We ran r2SCAN+U on Cu$_3$AsO$_3$ (I$\bar{4}$3d, #220) and found that its density is 4.84 g/cm³ and its energy above competing phases is 66 meV/atom.
We ran hybrid DFT (HSE06) on Ta$_5$Bi$_3$K$_8$O$_{24}$ (C2/m, #12) and found that its density is 6.04 g/cm³ and its energy above competing phases is 27 meV/atom.
When Mo$_2$O$_3$ (Ia$\bar{3}$, #206) is calculated with r2SCAN+U, the density is 6.41 g/cm³ and the energy above competing phases is 86 meV/atom.
When MgZn2As2 (P-3m1) is calculated with r2SCAN+rVV10, the density is 5.39 g/cm³, the energy above competing phases is -29 meV/atom and the cohesive energy is 2.69 eV/atom.
When Mo$_3$CdSe$_4$ (P$\bar{1}$, #2) is calculated with DFT (r2SCAN), the density is 7.08 g/cm³, the energy above competing phases is 57 meV/atom and the cohesive energy is 4.06 eV/atom.
When Cu$_{21}$OTe$_{16}$ (P1, #1) is calculated with DFT (r2SCAN), the density is 7.12 g/cm³, the energy above competing phases is 38 meV/atom, the cohesive energy is 3.27 eV/atom and the states at Fermi level is 0.44 per eV per atom.
When sodium niobium telluride (NaNbTe2) (P6_3/mmc) is calculated with DFT (r2SCAN), the density is 6.04 g/cm³, the energy above competing phases is 14 meV/atom and the cohesive energy is 3.78 eV/atom.
When cubic perovskite BaMoO3 (Pm-3m) is calculated with r2SCAN+rVV10, the density is 7.07 g/cm³, the energy above competing phases is -45 meV/atom, the cohesive energy is 6.07 eV/atom and the states at Fermi level is 0.31 per eV per atom. Experiment gives BaMoO3 (Pm-3m) a density of 7.08 g/cm³ (cubic perovskite, theoretical density).